Simulation summary

crystal & symmetry & functional & cell volume per atom [A^3/atom] \\
\hline
La₂Pd₃AgAl₄ & P-4m2, tetragonal & r²SCAN & 20.1 \\